Calculated properties

β-Ga2O3 (C2/m) with Nb on 4.17% of the Ga sites (1.6×10²¹ cm⁻³), periodic array of neutral dopants, site beside 6 O, at the undoped r2SCAN lattice, site symmetry m, no spin-orbit coupling by LAK on r2SCAN geometries (remark: not checked against measurements; dopant states pin the Fermi level, so the carrier count is an estimate) -> mean energy of the third-lowest majority-spin Nb d level in the conduction band (above the valence band edge) 4.85 eV, bottom of the third-lowest majority-spin Nb d level in the conduction band (above the valence band edge) 4.78 eV, top of the third-lowest majority-spin Nb d level in the conduction band (above the valence band edge) 4.98 eV, filling of the third-lowest majority-spin Nb d level in the conduction band 0.0 %, share on Nb of the third-lowest majority-spin Nb d level in the conduction band 78 %